Q: What does LDA give for anatase O2Ti (under 6 GPa pressure) (remark: doubtful: it includes the strain energy of another functional's geometry)?
A: The enthalpy difference with respect to the cubic fluorite structure is -134.9 meV atom⁻¹.